Calculated properties

Crystal	Symmetry	System	Functional	Remark	Formation energy [eV]
W2MoGe2Si4	Fmm2, no. 42	neutral Si vacancy (VSi) (next to 2 Ge, 3 Mo, 3 Si and 2 W), 27-site supercell, all Δμ = 0 relative to the elemental phases	PET-OMat-S (machine-learned potential)	-	1.99
Sn2GeSi	P-4m2	neutral Sn-on-Ge antisite, under +0.5% of biaxial strain in the (001) plane, 32-atom cell, from the pure elements	SevenNet-0 (machine-learned potential)	-	0.20
Al2GaP3	P3m1, no. 156	neutral native Al interstitial (Al_i), 24-site supercell, all Δμ = 0 relative to the elemental phases	LDA	doubtful: it includes the strain energy of another functional's geometry	3.06
InGaAl4N6	P3m1, no. 156	neutral N vacancy (VN) (site 1 of 6), 36-site supercell, all Δμ = 0 relative to the elemental phases	PET-OMat-S (machine-learned potential)	-	0.49
Mg2CdZnO4	P3m1	neutral Zn vacancy, 32-atom cell, from the pure elements	LDA	-	6.59
PdNiAs	P31m, no. 157	neutral Pd vacancy (VPd), 27-site supercell, all Δμ = 0 relative to the elemental phases	PBE	-	0.30
3R graphite (carbon)	-	neutral native C interstitial (C_i), 32-site supercell, all Δμ = 0 relative to the elemental phases	r2SCAN	doubtful: it includes the strain energy of another functional's geometry	6.93
SiGe5N8	Pm, no. 6	neutral Si on the Ge site (SiGe) (site 4 of 5), 28-site supercell, all Δμ = 0 relative to the elemental phases	PET-MAD-S 1.6+D3(BJ) (machine-learned potential)	-	-2.48
Ga2Al2As3Sb	R3m, no. 160	neutral As vacancy (VAs) (next to 4 Al), 32-site supercell, all Δμ = 0 relative to the elemental phases	WC	doubtful: it includes the strain energy of another functional's geometry	3.50
wurtzite beryllia	-	neutral native O interstitial (O_i), 36-atom simulation cell, Be-rich chemical potentials	r2SCAN	doubtful: it includes the strain energy of another functional's geometry	9.99
tetragonal SiS2	I-42d	neutral S vacancy, 24-atom cell, Si-rich	PBEsol+D3	doubtful: it includes the strain energy of another functional's geometry	1.38
Pb5Se3Te2	C2/m	neutral Cu interstitial, 30-atom cell, from the pure elements	r2SCAN	doubtful: it includes the strain energy of another functional's geometry	1.52
molybdenum(IV) sulfide	-	neutral Mo on the S site (MoS) in a sheet, 36-atom simulation cell, S-rich chemical potentials	PBE	-	7.87
ScAlGa6O12	P1	neutral O vacancy (site 3 of 12), 40-atom cell, from the pure elements	PBE	-	3.78
zinc(II) oxide	I4/mmm, no. 139	neutral Zn vacancy (VZn), -0.8% biaxial (001) strain, 32-atom supercell, Zn-rich conditions	r2SCAN	doubtful: it includes the strain energy of another functional's geometry	4.32
FeSi-type chromium monosilicide	-	neutral Cr vacancy (VCr), 32-atom simulation cell, Si-rich chemical potentials	r2SCAN	doubtful: it includes the strain energy of another functional's geometry	1.13